Simulation summary

α-quartz SiO2(0001) with 9.7 geminal silanols per nm², reaction O-H* + WF6 → O-WF5* + HF (first ligand exchange), 1.44 nm² cell / r2SCAN+rVV10 / μ_after − μ_before for the surface in this step (per cell, outward component, without any gaseous product) -0.20 e Å